First-principles data

Formula; Space group; Functional; Result
NaMnIO6; #148; DFT (r2SCAN); "density 4.18 g/cm³; energy above competing phases 33 meV/atom; cohesive energy 3.70 eV/atom"
rhombohedral bismuth telluride; -; r2SCAN+rVV10; "theoretical excess of a free layer's least direct gap over its band gap 0.20 eV; depth of a free layer's highest filled level below the vacuum's 5.63 eV; step in the vacuum level across a free layer 0.00 eV; theoretical excess of a free layer's band gap over the crystal's 0.61 eV; net moment of a free layer 0 μB per nm²"